At the r2SCAN level, TiCoBe$_{3}$ (P4/mmm) shows a K$_{0}$ of 144 GPa.
According to r2SCAN, V$_{4}$Co$_{2}$Ni$_{3}$Si$_{3}$ (Amm2) has a magnetization M of 0.11 μ_B/atom.
According to r2SCAN, Ba$_{3}$Mn$_{4}$Pb$_{2}$Bi$_{2}$ (I4/mmm) has a magnetization M of 0.00 μ_B/atom.
According to r2SCAN, GdTeI$_{6}$ (P1) has a magnetization M of 0.88 μ_B/atom.
According to HSE06, Rb$_{2}$PdClF$_{3}$ (P1) has a computed smallest direct gap of 4.03 eV.
According to HSE06, Mn$_{2}$Zn$_{2}$As$_{2}$Te (I$\bar{4}$m2) has a computed smallest direct gap of 1.29 eV.
According to r2SCAN, SiB$_{3}$O$_{6}$ (P$\bar{6}$) has a volume per atom of 25.3 Å^3/atom.
According to r2SCAN+rVV10, ordered Rb$_{0.5}$K$_{0.5}$I (R$\bar{3}$m) has a volume per atom of 45.8 Å^3/atom.